{"compound": "a-Ga-Zn-O (cation ratio Ga:Zn = 1:2)", "system": "Zn atom (bonded to 4 O; to 5 O without the defect; 3.81 Å from the defect) at an O vacancy holding two H (charge 0; as two H on metals; the missing O was bonded to 4 Zn; nearest metals Zn at 1.6 Å, Zn at 1.8 Å, Zn at 2.3 Å, Zn at 2.6 Å and Zn at 3.4 Å)", "method": "LAK on r²SCAN geometries", "remark": "such values missed their lab check; a learned potential made the glass", "electric quadrupole interaction constant C_Q(⁶⁷Zn) [MHz]": 9.6}
{"compound": "a-InGaZnO (In:Ga:Zn = 1:1:2)", "system": "Zn atom (bonded to 5 O; to 3 O without the defect; 3.83 Å from the defect) at an O vacancy (charge 0; the missing O was bonded to 2 In and 1 Ga; nearest metals Ga at 1.5 Å, In at 1.7 Å, In at 2.2 Å, Ga at 3.3 Å and Ga at 3.5 Å)", "method": "LAK on r²SCAN geometries", "remark": "such values missed their lab check; a learned potential made the glass", "electric quadrupole interaction constant C_Q(⁶⁷Zn) [MHz]": 26.5}
{"compound": "a-In-Zn-O (cation ratio In:Zn = 1:2)", "system": "Zn atom (bonded to 4 O at 1.89 to 2.05 Å), pristine, quenched model 5", "method": "HSE06 on r²SCAN geometries", "remark": "such values missed their lab check; a learned potential made the glass", "electric quadrupole interaction constant C_Q(⁶⁷Zn) [MHz]": -23.0}
{"compound": "amorphous In-Ga-Zn oxide (In:Ga:Zn = 3:1:1)", "system": "Zn atom (bonded to 4 O; 3.47 Å from the defect) at interstitial H (charge +1; as a hydroxyl; nearest metals Ga at 2.4 Å, Zn at 2.4 Å, Zn at 2.7 Å, In at 3.0 Å and In at 3.2 Å)", "method": "HSE06 on r²SCAN geometries", "remark": "such values missed their lab check; a learned potential made the glass", "electric quadrupole interaction constant C_Q(⁶⁷Zn) [MHz]": 14.5}
{"compound": "amorphous Ga-Zn oxide (Ga:Zn = 1:5)", "system": "Zn atom (bonded to 4 O at 1.94 to 2.06 Å) (the higher in coupling of 2 such), defect-free, quenched sample 3", "method": "DFT (r2SCAN)", "remark": "such values missed their lab check; a learned potential made the glass", "electric quadrupole interaction constant C_Q(⁶⁷Zn) [MHz]": 19.9, "asymmetry parameter η of the electric field gradient tensor": 0.37}
{"compound": "amorphous In-Ga-Zn oxide (In:Ga:Zn = 5:1:3)", "system": "Zn atom (bonded to 4 O; to 5 O without the defect; 2.23 Å from the defect) at an O vacancy holding two H (charge +2; as one H on metal and a hydroxyl; the missing O was bonded to 2 In, 1 Ga and 1 Zn; nearest metals In at 2.2 Å, Zn at 2.2 Å, In at 2.3 Å, Ga at 2.3 Å and In at 3.4 Å)", "method": "DFT (r2SCAN)", "remark": "such values missed their lab check; a learned potential made the glass", "electric quadrupole interaction constant C_Q(⁶⁷Zn) [MHz]": 41.2, "asymmetry parameter η of the electric field gradient tensor": 0.17}
{"compound": "a-Ga-Zn-O (cation ratio Ga:Zn = 2:1)", "system": "Zn atom (bonded to 4 O; 3.82 Å from the defect) at an O vacancy holding one H (charge -1; as H on metal; the missing O was bonded to 3 Ga; nearest metals Ga at 1.6 Å, Ga at 1.7 Å, Ga at 2.2 Å, Zn at 3.3 Å and Ga at 3.5 Å)", "method": "LAK on r²SCAN geometries", "remark": "such values missed their lab check; a learned potential made the glass; metals trap two of the electrons", "electric quadrupole interaction constant C_Q(⁶⁷Zn) [MHz]": -8.9}
{"compound": "a-In-Zn-O (cation ratio In:Zn = 1:3)", "system": "Zn atom (bonded to 4 O at 1.92 to 2.06 Å), pristine, quenched model 5", "method": "DFT (r2SCAN)", "remark": "such values missed their lab check; a learned potential made the glass", "electric quadrupole interaction constant C_Q(⁶⁷Zn) [MHz]": 14.7, "asymmetry parameter η of the electric field gradient tensor": 0.62}
{"compound": "a-In-Zn-O (cation ratio In:Zn = 1:5)", "system": "Zn atom (bonded to 4 O; 3.93 Å from the defect) at interstitial H (charge -1; as H on metal; nearest metals Zn at 1.7 Å, Zn at 1.7 Å, Zn at 2.9 Å, Zn at 3.1 Å and Zn at 3.2 Å)", "method": "HSE06 on r²SCAN geometries", "remark": "such values missed their lab check; a learned potential made the glass; usually not the lowest form at this charge", "electric quadrupole interaction constant C_Q(⁶⁷Zn) [MHz]": 19.3}
{"compound": "a-Ga-Zn-O (cation ratio Ga:Zn = 1:1)", "system": "Zn atom (bonded to 4 O; 3.16 Å from the defect) at interstitial H (charge -1; as a hydroxyl; nearest metals Zn at 2.2 Å, Zn at 2.3 Å, Zn at 2.4 Å, Zn at 2.5 Å and Zn at 2.8 Å)", "method": "DFT (r2SCAN)", "remark": "such values missed their lab check; a learned potential made the glass; metals trap two of the electrons; includes a lasting rearrangement of the glass", "electric quadrupole interaction constant C_Q(⁶⁷Zn) [MHz]": -31.9, "asymmetry parameter η of the electric field gradient tensor": 0.47}
{"compound": "a-InGaZnO (In:Ga:Zn = 1:3:6)", "system": "Zn atom (bonded to 5 O; to 4 O without the defect; 3.13 Å from the defect) at an O vacancy (charge +2; the missing O was bonded to 1 In and 3 Zn; nearest metals Zn at 2.2 Å, Zn at 2.2 Å, Zn at 2.3 Å, In at 2.4 Å and Zn at 3.0 Å)", "method": "LAK on r²SCAN geometries", "remark": "such values missed their lab check; a learned potential made the glass; includes a lasting rearrangement of the glass", "electric quadrupole interaction constant C_Q(⁶⁷Zn) [MHz]": 24.2}
{"compound": "a-InGaZnO (In:Ga:Zn = 2:1:1)", "system": "Zn atom (bonded to 5 O at 1.93 to 2.26 Å), pristine, quenched model 8", "method": "HSE06 on r²SCAN geometries", "remark": "such values missed their lab check; a learned potential made the glass", "electric quadrupole interaction constant C_Q(⁶⁷Zn) [MHz]": 29.9}
{"compound": "a-InGaZnO (In:Ga:Zn = 5:1:6)", "system": "Zn atom (bonded to 4 O and 1 H; to 5 O without the defect; 1.68 Å from the defect) at an O vacancy with one H 2.5 Å away (charge -1; as H on metal; the missing O was bonded to 2 In and 2 Zn; the metals nearest to the vacant site are In at 1.6 Å, In at 1.9 Å, In at 2.5 Å, Zn at 2.5 Å and Zn at 2.8 Å)", "method": "DFT (r2SCAN)", "remark": "such values missed their lab check; a learned potential made the glass; it may ionize in a larger cell; metals trap two of the electrons, and in HSE06 such forms are almost never as stable as charge +1; includes a lasting rearrangement of the glass", "electric quadrupole interaction constant C_Q(⁶⁷Zn) [MHz]": 12.1, "asymmetry parameter η of the electric field gradient tensor": 0.54}
{"compound": "a-InGaZnO (In:Ga:Zn = 2:1:2)", "system": "Zn atom (neighbours O at 1.98, 2.02 and 2.07 Å; H at 1.67 Å; nearest metal Zn at 2.66 Å; 1.67 Å from the defect) at interstitial H (charge -1; as H on metal; nearest metals Zn at 1.7 Å, Zn at 1.7 Å, In at 3.2 Å, In at 3.2 Å and Zn at 3.5 Å)", "method": "HSE06 on r²SCAN geometries", "remark": "such values missed their lab check; a learned potential made the glass; usually not the lowest form at this charge", "electric quadrupole interaction constant C_Q(⁶⁷Zn) [MHz]": -13.2, "asymmetry parameter η of the electric field gradient tensor": 0.62}
{"compound": "a-InGaZnO (In:Ga:Zn = 2:1:3)", "system": "Zn atom (bonded to 4 O at 1.90 to 2.06 Å), pristine, quenched model 4", "method": "DFT (r2SCAN)", "remark": "such values missed their lab check; a learned potential made the glass", "electric quadrupole interaction constant C_Q(⁶⁷Zn) [MHz]": 11.3, "asymmetry parameter η of the electric field gradient tensor": 0.72}
{"compound": "a-In-Zn-O (cation ratio In:Zn = 1:1)", "system": "Zn atom (bonded to 4 O at 1.93 to 2.08 Å), pristine, quenched model 5", "method": "DFT (r2SCAN)", "remark": "such values missed their lab check; a learned potential made the glass", "electric quadrupole interaction constant C_Q(⁶⁷Zn) [MHz]": -17.1, "asymmetry parameter η of the electric field gradient tensor": 0.33}